When the (010) intermetallic Ba$_2$AgIn$_2$ surface in C2/m, No. 12 (5.2 Å film) is calculated with r²SCAN, the work function is 2.43 eV.